- TiPdPtNiSi₄ [Pm], 2 + 2 superlattice: DFT-PBE calculated band gap 0.00 eV
- cadmium(II) bromide, sheet, two layers, parallel, Br over Cd: r²SCAN+D3(BJ) electron affinity 3.83 eV
- Ti2TaCrC2 [P63/mmc]: PET-OMat-S (machine-learned potential) elastic constant C44 85.60 GPa, highest zone-centre vibration of the computed cell 693.1 cm⁻¹
- MgCl2, sheet, two layers, parallel, Cl over Mg: PBE+D3(BJ) ionization energy 8.20 eV
- In₂AlGaSb₄ [R3m], 1 + 1 superlattice: PBE+D3(BJ) volume 32.2 Å³/atom
- ZnCdTi₂C₂Se₂ [Pmm2], 1 + 1 superlattice: DFT-r2SCAN calculated band gap 0.00 eV
- HfScV₂Al₄Sb₄ [C222], 2 + 2 superlattice: DFT-PBEsol energy of formation -0.19 eV/atom
- molybdenum(IV) sulfide, sheet, two layers, parallel, S over Mo: DFT-r2SCAN (remark: doubtful) electron affinity 4.29 eV
- ZrSnSe₂S₂ [Pm], 1 + 1 superlattice: PBE+D3(BJ) energy of formation -0.92 eV/atom
- Zn₄TeSeS₂ [Cm], 1 + 1 superlattice: DFT (LDA) energy of formation -0.70 eV/atom
- tungsten(IV) selenide, sheet, two layers, turned 180°, Se over Se: rev-vdW-DF2 ionization energy 5.33 eV
- Li2CuHgSb2 [P3m1], 1 + 1 superlattice: rSCAN energy of formation -0.32 eV/atom
- Ga₂NAs [P3m1]: DFT-PBEsol density of states within about 0.4 eV of the Fermi level 0.142 states/eV per atom
- ZrTiNbN₃ [P3m1]: DFT-PBEsol lattice constant a 3.097 Å, lattice constant c 7.598 Å, density 7.208 g/cm³, mean distance to the nearest neighbour 2.170 Å, mean distance from Nb to its 6 nearest neighbours 2.198 Å
- Zn₂AlInP₂S₂ [R3m], 1 + 1 superlattice: SCAN calculated band gap 1.43 eV
- InGaTe2, sheet, two layers, parallel, Te over a hollow: HSEsol (remark: doubtful) electron affinity 4.03 eV